{"formula": "CsOH", "sg": "P4mm", "xc": "HSE06", "calculated energy gap [eV]": 5.41}
{"formula": "orthorhombic AlCr3S6", "sg": "Pna21, #33", "xc": "r²SCAN", "atomic volume [Å3/atom]": 18.0}
{"formula": "RbPbCl3", "sg": "R-3", "xc": "r²SCAN+rVV10", "atomic volume [Å3/atom]": 35.3}
{"formula": "NiPtAl4", "sg": "I41/amd", "xc": "r²SCAN", "formation energy from the elements [eV atom⁻¹]": -0.70}
{"formula": "cubic Os2VGa", "sg": "Fm-3m, #225", "xc": "GGA-PBE", "calculated energy gap [eV]": 0.00}
{"formula": "orthorhombic MoBr3", "sg": "Pmmn, #59", "lab value": "MoBr3 (phase not stated): density 4.89 g/cm³", "xc": "r²SCAN+D4", "density [g/cm^3]": 4.72, "energy above the lowest-energy combination of other phases [meV per atom]": -73}
{"formula": "triclinic Li2CuW2O8", "sg": "P-1, #2", "xc": "r²SCAN", "calculated energy gap [eV]": 1.47}
{"formula": "BIBO (BiB3O6)", "xc": "HSE06", "formation energy from the elements [eV atom⁻¹]": -2.21}
{"formula": "HfVI6", "sg": "P-31m", "xc": "r²SCAN+rVV10", "density [g/cm^3]": 5.52, "energy above the lowest-energy combination of other phases [meV per atom]": -10, "cohesive energy Ec [eV atom⁻¹]": 3.51}
{"formula": "orthorhombic Dy2SF4", "sg": "Immm, #71", "xc": "GGA-PBE", "density [g/cm^3]": 6.16}
{"formula": "Ag2MnS2", "sg": "Cc", "xc": "a study of an altermagnet's splitting in HSE06 (with r²SCAN's k-mesh correction)", "remark": "from a coarse k-mesh", "mean altermagnetic spin-splitting energy calculated with the HSE06 hybrid functional [eV]": 0.047}
{"formula": "tetragonal UBiPo", "sg": "I4/mmm, #139", "xc": "r²SCAN+rVV10", "density [g/cm^3]": 11.39, "energy above the lowest-energy combination of other phases [meV per atom]": 14, "cohesive energy Ec [eV atom⁻¹]": 4.27, "DOS at the Fermi level [per eV per atom]": 0.36}
{"formula": "M'-type TmTaO4", "xc": "HSE06", "formation energy from the elements [eV atom⁻¹]": -3.42}
{"formula": "Mn5VO8", "sg": "F-43m", "xc": "r²SCAN", "density [g/cm^3]": 4.90, "energy above the lowest-energy combination of other phases [meV per atom]": 84, "cohesive energy Ec [eV atom⁻¹]": 5.21, "DOS at the Fermi level [per eV per atom]": 0.67}
{"formula": "tetragonal AlVO4", "sg": "I-4, #82", "case": "temperature: 1200", "xc": "PET-MAD, by classical dynamics at 300 K", "linear thermal expansivity at 300 K by molecular dynamics using a universal machine-learned force field [10⁻⁶/K]": -9.2}
{"formula": "orthorhombic LaNb2O6", "sg": "Cmmm, #65", "xc": "r²SCAN", "atomic volume [Å3/atom]": 13.8}